Formula	System	Theory	Bader charge of the Sr atom [e]	Total Bader charge of the ligands [e]	Outward displacement of the Sr atom [Å]	Length of the Sr atom's shortest bond to the surface [Å]	Number of the Sr atom's remaining bonds to the surface
SrF$_{2}$(111)	top Sr atom (originally bonded to 7 F) carrying 1 CF3COO (the surface has 1 F fewer), 1.29 nm² cell	r2SCAN+rVV10	1.72	-0.88	-0.02	2.45	6